Simulation summary

Crystal & Symmetry & Case & Method & Remark & Mean outward shift of the defect site's first shell of neighbours [Å] & Largest shift of a host atom [Å] \\
\hline
Ba$_2$Pd$_4$ScSn$_3$ & P$\bar{4}$m2 & neutral Sc-on-Sn antisite defect (Sc$_\text{Sn}$) (5-fold site), 30-site supercell & DFT-r2SCAN & - & 0.079 & 0.224 \\
RuTiV$_2$ & F$\bar{4}$3m & neutral vacant Ti site (Va$_\text{Ti}$), 32-site supercell & DFT-r2SCAN & - & -0.109 & 0.218 \\
Ni$_{31}$Si$_{12}$ & P321 & neutral vacant Ni site (Va$_\text{Ni}$) (site 8 of 8), 43-site supercell & DFT-r2SCAN & - & -0.041 & 0.084 \\
Se$_6$Sn$_2$Zr & P$\bar{3}$m1 & neutral vacant Zr site (Va$_\text{Zr}$), 36-site supercell & r²SCAN+D3(BJ) & - & -0.120 & 0.827 \\
CaCuSn & P31m & neutral vacant Sn site (Va$_\text{Sn}$), 27-site supercell & DFT-r2SCAN & - & 0.230 & 0.289 \\
CaPt3Si & I4mm & neutral Si vacancy, 25-atom cell & DFT-r2SCAN & - & -0.122 & 0.145 \\
As$_6$LaY$_5$ & C2/m & neutral La-on-Y antisite defect (La$_\text{Y}$) (site 3 of 3), 36-site supercell & DFT-r2SCAN & - & 0.066 & 0.072 \\
Cl$_6$NaTi$_2$ & P$\bar{3}$1m & neutral Na-on-Ti antisite defect (Na$_\text{Ti}$), 27-site supercell & DFT-r2SCAN & - & 0.199 & 0.251 \\
La$_2$Ni$_4$P$_3$ & I$\bar{4}$m2 & neutral vacant La site (Va$_\text{La}$), 36-site supercell & DFT-r2SCAN & - & -0.046 & 0.071 \\
OSn$_2$Sr$_6$ & P2$_1$/c & neutral vacant Sn site (Va$_\text{Sn}$), 36-site supercell & DFT-r2SCAN & - & 0.041 & 0.284 \\
CuFe$_3$Sb$_{12}$ & R$\bar{3}$ & neutral Cu-on-Sb antisite defect (Cu$_\text{Sb}$) (next to 1 Cu, 1 Fe and 2 Sb), 32-site supercell & DFT-r2SCAN & doubtful & -0.067 & 0.240 \\
AgAu$_7$In$_6$Sn$_2$ & Pmm2 & neutral Ag-on-Sn antisite defect (Ag$_\text{Sn}$) (next to 2 Ag and 5 Au), 32-site supercell & DFT-PBEsol & - & -0.068 & 0.347 \\
PSU & P4/nmm & neutral vacant P site (Va$_\text{P}$), 24-site supercell & DFT-PBEsol & - & 0.015 & 0.081 \\
Mo$_7$Ta & P4/mmm & neutral vacant Ta site (Va$_\text{Ta}$), 32-site supercell & DFT-r2SCAN & - & -0.040 & 0.040 \\
In$_2$Pd$_9$Sb & P4/mmm & neutral In-on-Pd antisite defect (In$_\text{Pd}$) (site 4 of 4), 24-site supercell & DFT-r2SCAN & - & 0.038 & 0.210 \\
BiGaGe$_3$Te$_6$ & Cm & neutral vacant Ge site (Va$_\text{Ge}$) (site 1 of 3), 33-site supercell & rVV10 & - & -0.042 & 0.258 \\
Co5NbRuW & Pmm2 & neutral tungsten on the niobium site (W_{Nb}), 32 atoms per supercell & DFT-r2SCAN & - & -0.028 & 0.032 \\
AlPd$_{12}$Sc$_3$ & P4/mmm & neutral Al-on-Pd antisite defect (Al$_\text{Pd}$) (site 1 of 5), 32-site supercell & DFT-r2SCAN & - & -0.053 & 0.094 \\
Ti3Rh4Au & R-3m & neutral Au vacancy, 32-atom cell & DFT-r2SCAN & - & -0.069 & 0.158 \\
CsPrS2 & P63/mmc & neutral Cs vacancy, 32-atom cell & DFT-PBEsol & - & 0.086 & 0.091 \\
C$_2$MoSi & P1 & neutral Si-on-Mo antisite defect (Si$_\text{Mo}$) (site 1 of 3), 24-site supercell & DFT-r2SCAN & - & -0.206 & 0.429 \\
CoNi$_2$Si$_4$Ti$_2$ & P3m1 & neutral Ni-on-Co antisite defect (Ni$_\text{Co}$), 36-site supercell & DFT-r2SCAN & - & 0.027 & 0.036 \\
BaCu$_2$Ge$_2$Y & P$\bar{3}$m1 & neutral Ba-on-Y antisite defect (Ba$_\text{Y}$), 24-site supercell & DFT-r2SCAN & - & 0.127 & 0.158 \\
Ag$_3$In$_6$Ni & P3m1 & neutral vacant In site (Va$_\text{In}$) (next to 2 Ag, 6 In and 3 Ni), 30-site supercell & DFT-r2SCAN & - & -0.146 & 0.459 \\
ordered Cd$_{0.25}$Zn$_{0.75}$S$_{0.25}$Te$_{0.75}$ & Pm & neutral vacant Te site (Va$_\text{Te}$) (site 6 of 6), 32-site supercell & DFT-r2SCAN & - & -0.191 & 1.115 \\
Cu$_8$MgY$_3$ & Cm & neutral vacant Y site (Va$_\text{Y}$) (next to 12 Cu, 1 Mg and 3 Y), 36-site supercell & DFT-r2SCAN & - & -0.062 & 0.722 \\
Al$_2$NbO$_9$Sr$_3$ & P$\bar{3}$m1 & neutral vacant Sr site (Va$_\text{Sr}$) (site 2 of 2), 45-site supercell & DFT-r2SCAN & - & 0.060 & 0.098 \\
Hf$_3$S$_2$Se$_6$Ta & P2/m & neutral vacant Se site (Va$_\text{Se}$) (next to 1 Hf and 2 Ta), 36-site supercell & r²SCAN+D3(BJ) & - & 0.414 & 0.493 \\
Cd$_2$GaLiS$_4$ & I$\bar{4}$2m & neutral vacant Li site (Va$_\text{Li}$), 32-site supercell & DFT-r2SCAN & - & -0.019 & 0.041 \\
ordered ZnSe$_{0.2}$Te$_{0.8}$ & Cm & neutral vacant Te site (Va$_\text{Te}$) (site 2 of 4), 30-site supercell & DFT-r2SCAN & - & -0.328 & 1.120 \\
HfNbZn$_2$ & P4/mmm & neutral vacant Hf site (Va$_\text{Hf}$), 32-site supercell & DFT-r2SCAN & - & -0.072 & 0.077 \\
AgAlCu$_2$ & P4mm & neutral vacant Al site (Va$_\text{Al}$), 32-site supercell & DFT-r2SCAN & - & -0.065 & 0.129 \\